Calculated properties

With DFT-PBEsol, we obtain for MgAgAl (Cmcm) a formation enthalpy of -0.1 eV per atom.
Calculations on ordered FeSi₀.₅Ge₀.₅ (No. 123) with DFT-r2SCAN yield a N(E) within ~0.4 eV of E_F of 0.378 states/eV per atom, a Γ-point frequency of the computational cell's topmost phonon branch of 357.0 cm^-1 and a mixing energy relative to FeSi and FeGe in the Pm-3m structure of 44.67 meV per atom.
With r²SCAN+rVV10, we obtain for Hf₂TiMnAl₃ (No. 183) (-1% uniaxial deformation along [11-20]) (remark: doubtful) a N(E) within ~0.2 eV of E_F of 0.485 states/eV per atom, a degree of spin polarisation around E_F of 41.57 %, a max. atomic spin moment m_s of 3.372 μB, an E_strain of 1.080 meV per atom and a uniaxial normal stress (compression negative) of -1.941 GPa.
With DFT-r2SCAN, we obtain for ScAlCO (No. 186) (-1.6% uniaxial deformation along [1-100]) an average Poisson strain of 0.318 %.
Calculations on ordered CuIn₀.₅Ga₀.₅Te₂ (No. 121) with DFT-r2SCAN yield a lattice constant a of 6.141 Å, a c lattice constant of 12.21 Å, a crystallographic density D_x of 5.928 g/cm³ and a mean nearest-neighbour (NN) spacing of 2.618 Å.
Calculations on Li2Ba2SbBi (P-6m2) with optB88-vdW yield a Debye temperature Θ_D from the average sound velocity of 219.8 K.
With DFT-r2SCAN, we obtain for Bi₂GeO₅ (No. 36) ((100) plane strained biaxially by -0.75%) (remark: without LO-TO splitting) a maximum zone-center phonon frequency (no LO-TO splitting) of 853 cm^-1.
Calculations on ordered HgSe₀.₈Te₀.₂ (No. 160) (+2.4% uniaxial deformation along [0001]) with DFT-r2SCAN (remark: without LO-TO splitting) yield a maximum zone-center phonon frequency (no LO-TO splitting) of 169 cm^-1.
Calculations on Ba2CdGa2O6 (C2/m) with DFT-PBEsol yield a computed minimum direct band gap of 1.679 eV.
With DFT-PBEsol, we obtain for LiGaSTe (No. 9) a lowest zone-center optical phonon frequency (negative if imaginary) of 59.94 cm^-1, a direction-averaged optical dielectric constant of 6.597 and a long-wavelength refractive index n_∞ averaged over polarisation directions of 2.568.
With DFT-PBEsol, we obtain for Sr2AlTaO6 (C2/m) (remark: without LO-TO splitting) a maximum zone-center phonon frequency (no LO-TO splitting) of 856 cm^-1.
With PET-OMat-S (machine-learned potential), we obtain for WZnAl₂ (No. 119) ((001) plane strained biaxially by -1%) an E_strain of 3.305 meV per atom and an average in-plane normal stress (+ tensile, − compressive) of -3.575 GPa.